Simulation summary

1. CuBiCaSe3 (space group P21/m): r2SCAN meta-GGA r2SCAN band gap before spin-orbit correction 1.14 eV
2. monoclinic ReO2: r2SCAN meta-GGA largest magnetic moment from the spin density integrated over an atomic sphere 0.70 μ_B, E(best non-AM order) − E(best AM order) -36 meV per magnetic atom
3. Rh5CoV2 (space group Pbam): r2SCAN meta-GGA cell volume per atom 13 Å^3/atom
4. Ti5ZnBi3 (space group P63/mcm): r2SCAN meta-GGA cell volume per atom 19 Å^3/atom